First-principles data

| compound | space group | case | functional | remark | result |
|---|---|---|---|---|---|
| MgScZr2 | P4mm | (110) surface, 11.1 Å film | PET-MAD-S 1.6 (machine-learned potential) | - | surface energy per unit area 1.36 J/m2 |
| Sn4S7Te | Pm | point defect Sn(S) (q = 0) (site 4 of 7), 24-atom cell | r2SCAN+D3(BJ) | - | D(E) averaged from about 0.4 eV below to about 0.4 eV above E_F 0.204 states/eV per atom |
| Mo3W2S9Se | Cm | - | HISS+SOC | - | computed E_gap 1.49 eV |
| PdSeS | P3m1 | Cl substituting for S, 1 in 9 | r2SCAN+rVV10 | - | D(E) averaged from about 0.4 eV below to about 0.4 eV above E_F 0.370 states/eV per atom |
| Ir4Co2Ru3 | Immm | - | PBEsol+DMFT | - | computed E_gap 0.00 eV |
| W2NbS4Te2 | Cm | ultrathin sheet, 1 layer | HSE06 | - | D(E) averaged from about 0.2 eV below to about 0.2 eV above E_F 0.257 states/eV per atom |
| SnY3Te2 | C2/c | - | r2SCAN | - | D(E) averaged from about 0.4 eV below to about 0.4 eV above E_F 0.315 states/eV per atom |
| CuPSe | Pnma | Zn substituting for Cu, 1 in 8 | PBEsol | - | substitution energy -0.34 eV |
| CuZrSi | Pnma | - | r2SCAN+SOC | doubtful: it includes the strain energy of another functional's geometry | ΔH_f -0.71 eV atom⁻¹ |
| Sc4As3Se | Cmmm | I substituting for Se, 1 in 4 | PBEsol | - | substitution energy 1.83 eV |
| Bi3SbAsSe2 | P-1 | - | PET-MAD-S 1.6 (machine-learned potential) | - | ΔH_f -0.14 eV atom⁻¹ |
| Al4CN2O | I-42m | point defect Va(N) (q = 0), 40-atom cell | r2SCAN | - | net spin magnetisation per cell 1 Bohr magnetons; maximum site-projected spin moment 0.022 Bohr magnetons |
| Zn7Pt4Ca3 | P-1 | point defect Mg(Zn) (next to 3 Pt and 5 Zn), 1 in 14 | SevenNet-0 (machine-learned potential) | - | substitution energy -0.14 eV |
| LaAg5 | F-43m | neutral La-on-Ag antisite (16-fold site), 24-atom cell | HSE06 | - | D(E) averaged from about 0.4 eV below to about 0.4 eV above E_F 0.471 states/eV per atom |
| Bi3Au8In4Sb | Fmm2 | - | PBEsol | - | mean atomic volume 23.4 Å3/atom |
| Cr2W | Fd-3m | point defect Ti(Cr), 1 in 16 | PBEsol | - | D(E) averaged from about 0.4 eV below to about 0.4 eV above E_F 1.252 states/eV per atom |
| AlW2 | P-3m1 | (11-20) face, 6.6 Å film | HSE06 | - | D(E) averaged from about 0.2 eV below to about 0.2 eV above E_F 0.329 states/eV per atom |
| AlPt6Ta | P4/mmm | point defect Va(Al) (q = 0), 32-atom cell | rVV10 | - | D(E) averaged from about 0.4 eV below to about 0.4 eV above E_F 0.470 states/eV per atom |
| RuSr2H6 | Fm-3m | - | HSE06 | - | ΔH_f -0.71 eV atom⁻¹ |
| delafossite silver indium oxide | R-3m | point defect Zn(In), 1 in 7 | SCAN+rVV10 | doubtful | net spin magnetisation per cell 1 Bohr magnetons |
| Nb12SeS3 | Fm-3 | - | MS-PBEl | - | D(E) averaged from about 0.4 eV below to about 0.4 eV above E_F 0.540 states/eV per atom |
| ZnNaSO4F | C2/c | - | TASK | - | computed largest E_g near the Fermi energy 6.914 eV; computed HOMO-LUMO energy gap ΔE_HL 6.914 eV |
| Rh6B2Sn3Bi2 | P-62m | point defect Pd(Rh), 1 in 12 | r2SCAN | - | unit-cell edge length a 6.709 angstrom; c-axis lattice parameter 5.657 angstrom; mean dopant–neighbour distance over the 2 closest atoms 2.246 angstrom; relative change in volume per atom 0.704 % |
| OsO2Cl2 | - | ultrathin sheet | PBEsol+SOC | - | D(E) averaged from about 0.4 eV below to about 0.4 eV above E_F 0.666 states/eV per atom |
| Al3Pd | P2_1/m | - | PBEsol | - | unit-cell edge length a 3.282 angstrom; cell length b 8.224 angstrom; c-axis lattice parameter 4.939 angstrom; conventional unit cell angle β 109.1 deg |
| W2NbTaC3 | R3m | - | HSE06 | - | D(E) averaged from about 0.4 eV below to about 0.4 eV above E_F 0.354 states/eV per atom |
| Sn2CaTe3 | P-3m1 | - | PBEsol | - | mean atomic volume 31.5 Å3/atom |
| AuTa | - | (101)-oriented film, about 8 Å thick ({221} on the underlying cubic axes), with Hg for the outermost Au | r2SCAN | - | D(E) averaged from about 0.2 eV below to about 0.2 eV above E_F 0.672 states/eV per atom |
| Ni3Co4 | Immm | (110) face, 8.0 Å film | PBEsol | - | D(E) averaged from about 0.2 eV below to about 0.2 eV above E_F 1.191 states/eV per atom; DOS spin polarization near E_F -76.49 %; maximum site-projected spin moment 1.817 Bohr magnetons |
| Nb2Ta2ZrHf | Cm | - | PET-OMat-S (machine-learned potential) | - | mean atomic volume 19.6 Å3/atom |
| Al2InSc3N6 | Pmmm | point defect Ge(Al), 1 in 8 | DD-r2SCANH | - | computed largest E_g near the Fermi energy 1.147 eV; computed HOMO-LUMO energy gap ΔE_HL 0.000 eV |
| tetragonal lanthanum vanadate | I4_1/amd | point defect Al(V), 1 in 8 | PBEsol | - | net spin magnetisation per cell 2 Bohr magnetons; maximum site-projected spin moment 0.318 Bohr magnetons |